First-principles data

Crystal; Space group; Case; Functional; Result; experiment
BAl₂P₃; P3m1; -; PET-MAD-S 1.6+D3(BJ) (machine-learned potential); cell volume per atom 17.4 Å^3/atom; -
K; Im-3m; -2.4% biaxial strain in the (110) plane; DFT (PBEsol); electron-phonon resistivity at 300 K 5.1 uOhm cm; unstrained K (Im-3m): resistivity = 7.14 μΩ cm (300 K, electrical conductivity)